Calculations on Ar migration by the interstitial mechanism in Ru [P63/mmc] with PBEsol on rescaled r²SCAN geometries (remark: not checked against measurements; the small cell strains the interstitial, raising its energy; the small cell strains the saddle, raising its energy) yield a migration barrier for diffusion within the (001) plane (without zero-point energy) of 0.90 eV and a migration barrier for diffusion within the (001) plane (with zero-point energy from r2SCAN) of 0.88 eV.

Calculations on an extra P atom in amorphous Ta4N (relaxed from the largest voids, mean over sites) with PBEsol on r²SCAN geometries (remark: the same calculation in r2SCAN missed its lab check; a learned potential made the glass; single hops understate the barrier to diffusion) yield a barrier of the easiest single hop of 2.23 eV and a solution energy at the easiest hop's saddle (against bulk P) of -0.35 eV.

With optB88-vdW on rev-vdW-DF2 geometries, we obtain for an ordered monolayer of the sulfonic acid C10H5F17O3S (R-SO3H → RSO3* + ½ H2, R = 1H,1H,2H,2H-perfluorodecyl) on (0001) face of bare cobalt (2.72 molecules/nm², 1 per cell) (remark: not checked against measurements; uncertain by about 0.2 μB) a change in the ferromagnetic slab's spin moment on coating of -0.1 μB per molecule.

With r²SCAN, we obtain for ZnO (P63mc) with Mn on 6.25% of the Zn sites (2.6×10²¹ cm⁻³) (periodic array of neutral dopants, at the undoped r2SCAN lattice, no spin-orbit coupling) (remark: not checked against measurements; one dopant per cell can't show mixed charge states) a number of free carriers per dopant in the host's bands of 0.00.